DFT results

Crystal; Symmetry; Method; Result
Au2BiPd; Pmmn, no. 59; r2SCAN; "elastic constant (C44) 15.2 GPa; elastic constant (C55) 31.2 GPa; elastic constant (C66) 25.1 GPa"
MgS2; Pa-3, no. 205; r2SCAN; "elastic constant (C11) 124 GPa; elastic constant (C12) 37.5 GPa; elastic constant (C44) 41.2 GPa"
hexagonal Li3Sb; -; r2SCAN; "elastic constant (C11) 77.2 GPa; elastic constant (C12) 15.1 GPa; elastic constant (C13) 1.5 GPa; elastic constant (C33) 76.5 GPa; elastic constant (C44) 17.2 GPa"
Ba2Cu2LaO8V; P4/mmm, no. 123; r2SCAN; "elastic constant (C11) 268 GPa; elastic constant (C12) 119 GPa; elastic constant (C13) 76.9 GPa; elastic constant (C33) 178 GPa; elastic constant (C44) 66.4 GPa; elastic constant (C66) 110 GPa"
TiPd4Zn2Ga; P4/mmm; r2SCAN; "elastic constant (C11) 262 GPa; elastic constant (C12) 83.4 GPa; elastic constant (C13) 145 GPa; elastic constant (C33) 217 GPa; elastic constant (C44) 68.7 GPa; elastic constant (C66) 8.6 GPa"
Y2O2S; P63/mmc; r2SCAN; "elastic constant (C11) 212 GPa; elastic constant (C12) 97.9 GPa; elastic constant (C13) 74.4 GPa; elastic constant (C33) 228 GPa; elastic constant (C44) 71.5 GPa"
CoIrP; F-43m; r2SCAN; "elastic constant (C11) 518 GPa; elastic constant (C12) 146 GPa; elastic constant (C44) 67.6 GPa"
Ag3AuLa4; Pm, no. 6; r2SCAN; "elastic constant (C44) 21.7 GPa; elastic constant (C55) 11.4 GPa; elastic constant (C66) 17.9 GPa; elastic constant (C15) 0.3 GPa; elastic constant (C25) 0.1 GPa; elastic constant (C35) -0.5 GPa"
orthorhombic O5Tb2Ti; -; r2SCAN; "elastic constant (C11) 212 GPa; elastic constant (C12) 95.6 GPa; elastic constant (C13) 105 GPa; elastic constant (C22) 257 GPa; elastic constant (C23) 123 GPa; elastic constant (C33) 243 GPa"
ClO3Rb; R3m, no. 160; r2SCAN; "elastic constant (C11) 41.6 GPa; elastic constant (C12) 13.7 GPa; elastic constant (C13) 14.8 GPa; elastic constant (C33) 22.0 GPa; elastic constant (C44) 13.2 GPa; elastic constant (C14) -1.0 GPa"
BaIn5Sr4; P4/mmm, no. 123; r2SCAN; "elastic constant (C11) 42.6 GPa; elastic constant (C12) 17.6 GPa; elastic constant (C13) 17.1 GPa; elastic constant (C33) 45.4 GPa; elastic constant (C44) 27.1 GPa; elastic constant (C66) 27.5 GPa"
PSc2Te; R-3m, no. 166; r2SCAN; "elastic constant (C11) 157 GPa; elastic constant (C12) 40.9 GPa; elastic constant (C13) 52.7 GPa; elastic constant (C33) 147 GPa; elastic constant (C44) 65.4 GPa; elastic constant (C14) 15.9 GPa"